HfIrAl5 intermetallic (#123) by DFT-PBEsol => density of states within about 0.4 eV of the Fermi level 0.343 states/eV per atom
TiRu4Ge3 (titanium ruthenium germanide) (#139) by BEEF-vdW (remark: doubtful: it includes the strain energy of another functional's geometry) => formation energy -0.42 eV/atom